Formula  Case  Method  Remark  Distance of closest approach at 1000 eV [Å]  Distance of closest approach at 3000 eV [Å]
isolated system of one neutral iodine atom and one neutral cesium atom  head-on impact, CM-frame energies, lowest electronic state obtained  scalar-relativistic PBE0  not checked against measurements  0.753  0.539